Simulation summary

* ScIrAl [Pnma], (010) face: r2SCAN E_surf 1.80 J m⁻²
* β-SbBr3, (210) face: r2SCAN+rVV10 E_surf 0.15 J m⁻²
* Mg2VO3 [P-3m1], (10-13) face: r2SCAN+U (remark: may be polar) E_surf 1.60 J m⁻²
* Sc4SiN3 [P63/mmc], (20-21) surface: r2SCAN E_surf 1.85 J m⁻²
* Ag7Al3 [C2/m], (11-1) face: r2SCAN E_surf 1.06 J m⁻²
* Hf5Si3 [P63/mcm], (11-22) face: r2SCAN E_surf 2.03 J m⁻²
* LiRu3Al4 [Im-3m], (110) face: r2SCAN E_surf 1.98 J m⁻²
* Co [Fm-3m], (331) face: r2SCAN E_surf 2.72 J m⁻² [experiment: Co (Fm-3m): mean surface energy 2.282 J/m² (high temperature, near melting point)]
* Cu13Ge2 [C2/m], (001) face: r2SCAN E_surf 1.42 J m⁻²
* Pd5Se4 [P21/c], (001) face: RPBE E_surf 0.32 J m⁻²
* Hf2Ta2C3 [C2/m], (001) surface: r2SCAN E_surf 2.52 J m⁻²
* V5C2 [C2/m], (131) face: r2SCAN E_surf 3.00 J m⁻²
* Hf2Ni3Cu4 [C2/m], (001) face, NM calculation: r2SCAN E_surf 1.82 J m⁻²
* Ti3CO [C2/c], (101) face: r2SCAN E_surf 1.70 J m⁻²
* YRhAg [Cmcm], (130) face: r2SCAN E_surf 1.11 J m⁻²
* CuAlTeSe [Cc], (010) face: r2SCAN E_surf 0.39 J m⁻²
* ordered Hf1.5Zr0.5C [R-3m], (01-12) face: r2SCAN E_surf 1.93 J m⁻²
* Li2In2SiS6 [Cc], (111) face: r2SCAN+rVV10 E_surf 0.54 J m⁻²
* Gd3InO [Pm-3m], (100) face: r2SCAN E_surf 1.05 J m⁻²
* Bi7RhBr8 [P21/c], (001) face: r2SCAN+rVV10 E_surf 0.16 J m⁻²
* Sr2V3O9 [Cc], (010) face: r2SCAN E_surf 0.75 J m⁻²
* Sr2GdTaO6 [P21/c], (001) face: r2SCAN E_surf 1.16 J m⁻²
* cubic AlF3, (100) face: r2SCAN (remark: may be polar) E_surf 2.87 J m⁻²
* Mg4PdGa [I422], (211) surface: r2SCAN E_surf 0.91 J m⁻²